{"formula": "Si3H8 on CH3-covered, Si-terminated NbSi2(10-12) (CH3 coverage 7.8 nm⁻²)", "case": "simulation cell of 1.53 nm² in the surface plane", "xc": "r2SCAN+rVV10//rev-vdW-DF2", "remark": "the same calculation in rev-vdW-DF2 missed its lab check on clean surfaces; the surface itself rearranges; it may split as it lands; may include a further rebuilding of the surface", "binding energy to the surface (negative if bound) [eV]": -0.41}
{"formula": "Ru(tmm)(CO)3 adsorbed on Al-terminated RuAl(100) precovered with 1.9 tmm per nm²", "case": "1.61 nm² cell, tmm: trimethylenemethane", "xc": "RPBE//rev-vdW-DF2", "remark": "the same calculation in rev-vdW-DF2 missed its lab check on clean surfaces", "binding energy to the surface (negative if bound) [eV]": 0.62}
{"formula": "CH3 adsorbed on Al-terminated Al3Ti(110) precovered with 10.0 Cl per nm²", "case": "simulation cell of 1.4 nm² in the surface plane", "xc": "r2SCAN+rVV10//rev-vdW-DF2", "remark": "the same calculation in rev-vdW-DF2 missed its lab check on clean surfaces; the surface itself rearranges; the layer rearranges into a lower form than its reference; an adsorbed state may be short-lived; may include a further rebuilding of the surface", "binding energy to the surface (negative if bound) [eV]": -0.98, "change in adsorbate binding energy from the clean surface (positive = weakened, negative = strengthened) [eV]": 0.78}
{"formula": "atomic Cl adsorbed on Co/Si-terminated CoSi(100) precovered with 1.9 (EtCp) per nm²", "case": "simulation cell of 1.56 nm² in the surface plane", "xc": "rev-vdW-DF2", "remark": "this method missed its lab check on clean surfaces", "binding energy to the surface (negative if bound) [eV]": -3.57}
{"formula": "(CH3)2NNH2 adsorbed on C6H6-precovered Mo(110) with 1.7 C6H6 per nm²", "case": "simulation cell of 1.75 nm² in the surface plane", "xc": "rev-vdW-DF2", "remark": "this method missed its lab check on clean surfaces", "binding energy to the surface (negative if bound) [eV]": -1.36}
{"formula": "RuF5 adsorbed on the Ru/Si-terminated (110) facet of RuSi with CsCl-type structure at an H precoverage of 10.3 per nm²", "case": "simulation cell of 0.97 nm² in the surface plane", "xc": "r2SCAN+rVV10//rev-vdW-DF2", "remark": "the same calculation in rev-vdW-DF2 missed its lab check on clean surfaces; the layer rearranges into a higher form than its reference, and a lower one may exist; it may split as it lands", "binding energy to the surface (negative if bound) [eV]": -4.64}
{"formula": "SiH3(NMe2) adsorbed on bare diamond(100), with symmetric dimers (2×1)", "case": "molecularly adsorbed at 0.99 per nm²", "xc": "HSE06-D3//r2SCAN+rVV10", "remark": "the same calculation in r2SCAN+rVV10 missed its lab check; at best metastable, as a reacted form is lower in r2SCAN+rVV10", "ΔE_ads (negative means binding) [eV]": -0.50}
{"formula": "MoOCl4 on N(CH3)2-covered, Si-terminated Mo3Si(110) (N(CH3)2 coverage 3.0 nm⁻²)", "case": "simulation cell of 1.35 nm² in the surface plane", "xc": "rev-vdW-DF2", "remark": "this method missed its lab check on clean surfaces", "binding energy to the surface (negative if bound) [eV]": -3.10, "change in adsorbate binding energy from the clean surface (positive = weakened, negative = strengthened) [eV]": 0.38}